Simulation summary

Formula & Symmetry & System & Functional & Remark & Result \\
\hline
scission of surface-bound Al(CH3)2ClI into surface-bound Al(CH3)ClI and CH3 on the Al termination of θ-CuAl2(001) & - & - & harmonic transition-state theory on RPBE//rev-vdW-DF2 & - & log10 of the forward rate constant in s⁻¹ (200 °C) 7.5; log10 of the forward rate constant in s⁻¹ (300 °C) 8.2; log10 of the forward rate constant in s⁻¹ (400 °C) 8.7; log10 of the backward rate constant in s⁻¹ (300 °C, per site at unit coverages) 5.3 \\
D022 TaNi3 & - & relaxed using the r2SCAN functional & DFT (r2SCAN) & - & mean Fermi velocity 5.13 ×10⁵ m/s \\
cobalt & Fm-3m & isolated [110] wire in vacuum, 0.46 nm in diameter,, 4 atoms per unit cell & r2SCAN on rescaled PBEsol geometries & not checked against measurements & excess energy over the bulk crystal (0 K) 1.562 eV/atom; excess energy per nominal surface area (0 K) 2.72 J/m² \\
the reaction cyclo[CH(O)CHCHCHCHCH]* → cyclo[CCHCH(O)CHCHCH]* + H* on Ru(10-15) & - & - & optB88-vdW//rev-vdW-DF2 & the same calculation in rev-vdW-DF2 missed its lab check & activation barrier from the adsorbed reactant 0.84 eV \\
indium phosphide & F-43m & Te_P at the (111) CTB, rotational twin, +1 charge state, energy zero at its bulk site on the lower-energy side of the polar interface & HSE06 on r2SCAN geometries (VASP) & not checked against measurements; uncertain by about 0.005 eV from the potential step across the fault & site energy (1.3 Å from the fault's middle towards the cation face, in hexagonal stacking) -0.004 eV; site energy (2.1 Å from the fault's middle towards the anion face, in cubic stacking) 0.012 eV \\
the aqueous equilibrium [Hf(OH)4(H2O)2] + CH4N2O ⇌ [Hf(CH4N2O)(OH)4(H2O)] + H2O & - & ligand, in any protonation state: urea & PBE0-D3(BJ)/SMD//B3LYP-D4 with 12 explicit outer waters & not checked against measurements, and ωB97M-V/SMD's mean absolute error on binding constants is 1.8 log units & log10 of the equilibrium constant at 25 °C 0.9 \\
silicon nitride wet-etch step in which aqueous H3O⁺ breaks the Si-N bond of the model cluster Si(OH)3-NH2 by acid hydrolysis & - & associative pathway, 3 additional explicit waters, etchant concentration 1 mol/L & ωB97M-V/SMD//B3LYP-D4 & this method missed its lab check; ωB97M-V's Si-N barriers are far below those from measured etch rates & Gibbs energy barrier at 25 °C (largest rise from the reactants or any minimum reached first) 29.0 kJ/mol; log10 of the Eyring rate per bond in s⁻¹ (25 °C, 1 mol/L of etchant) 7.7; log10 of the second-order Eyring rate constant per bond in L mol⁻¹ s⁻¹ (25 °C, dilute limit) 9.9 \\
adsorbate-free W(110) & - & reaction Cl* + SiMe3* → SiMe3Cl (ligand's removal by a reducing agent's fragment; following SiMe3Cl → SiMe3* + Cl*; the grafted Si is bonded to three W of the surface), surface supercell of 1.13 nm² & RPBE//r2SCAN+rVV10 & not checked against measurements & reaction energy (to the separated products) 0.65 eV; reaction energy (to the adsorbed products, before desorption) 1.07 eV; desorption energy of the gaseous product -0.42 eV \\
gas-phase reaction Sn(NEtMe)4 → Sn(NHMe)(NEtMe)3 + C2H4 & - & - & transition-state theory on PBE0-D3(BJ) & not checked against measurements & log10 of the high-pressure rate constant in s⁻¹ (200 °C) -14.7; log10 of the high-pressure rate constant in s⁻¹ (300 °C) -9.8; log10 of the high-pressure rate constant in s⁻¹ (400 °C) -6.4 \\
gaseous GeF3(NCMe) & - & name: (acetonitrile)trifluorogermanium & ωB97M-V//ωB97X-D3(BJ) & not checked against measurements & adiabatic electron affinity (the anion is in loosely held pieces) 4.12 eV \\
reaction AlCpI* → AlI* + (Cp)* on Al/Co-terminated CoAl(110) & - & - & rev-vdW-DF2 & this method puts whole depositions too far uphill & reaction energy (each species adsorbed separately) 0.20 eV \\
a-HfO2 (6.7 OH/nm²) & - & C atom (bonded to 3 H and C; one of 2 alike) of intact adsorbed acetone, surface coverage 0.84 nm⁻² & r2SCAN ΔSCF on r2SCAN+rVV10 geometries & not checked against measurements; one small patch, and a learned potential made the glass; a bond of the surface opens & core-level C 1s binding-energy shift (relative to C bonded to 3 H and C in gaseous acetone) -1.90 eV; initial-state part of the C 1s shift (relative to C bonded to 3 H and C in gaseous acetone) -0.56 eV; final-state (screening) part of the C 1s shift (relative to C bonded to 3 H and C in gaseous acetone) -1.34 eV \\
4H-SiC & P63mc & interstitial H next to interstitial N, in its lowest form at each charge & hybrid DFT (HSE06) & not checked against measurements & relaxation volume (charge 0) 12.5 Å³; slope of the formation energy with tensile biaxial strain in the (001) plane (charge 0) -373 meV/%; slope of the formation energy with tensile strain under uniaxial stress along [100] (charge 0, minimum over orientations) -206 meV/%; slope of the formation energy with tensile strain under uniaxial stress along [100] (charge 0, maximum over orientations) -31 meV/% \\
H_i defect in amorphous In-Ga-Zn oxide, cation ratio In:Ga:Zn = 10:1:1 & - & mean over 11 sites with 3 In around the hydroxyl's O, Fermi level at the conduction band minimum, against ½H2 & hybrid DFT (HSE06) & a learned potential made the glass; not checked against measurements & formation energy (charge +1) -1.17 eV \\
atomic F adsorbed on bare tetragonal W2N(001), of the β-Mo2N type & - & coverage 0.68 per nm² & rev-vdW-DF2 & the clean slab may have lower forms; the surface is metastable, as it has a lower form; a bond of the surface opens & shortest bond from adsorbate F to surface W 1.94 Å \\
AlHCl2 on the (111) surface of rhodium & - & - & detailed balance with unit sticking on rev-vdW-DF2 & this method missed its lab check on binding energies & log10 of the desorption rate constant in s⁻¹ (200 °C) -13.2; log10 of the desorption rate constant in s⁻¹ (300 °C) -8.1; log10 of the desorption rate constant in s⁻¹ (400 °C) -4.5 \\